First-principles data

amorphous InGaZnO4 (cooled at 270 K/ps), In atom (bonded to 5 O; 3.29 Å from the defect) at interstitial H (charge +1; as a hydroxyl; nearest metals Zn at 2.6 Å, Ga at 2.7 Å, In at 2.7 Å, Zn at 2.7 Å and Zn at 2.8 Å) by HSE06 on r2SCAN geometries (remark: such values missed their lab check, which had only other elements; a learned potential made the glass) → QCC C_Q for In-115 -184 MHz